DFT results

Calculations on MnPd3Ni4 in I4/mmm with DFT-r2SCAN yield a theoretical band-gap energy of 0.00 eV. With DD-r2SCANH, we obtain for Be2CuScTe4 in I-42m (constrained to the Be2CuGaTe4 lattice) a theoretical band-gap energy of 1.97 eV.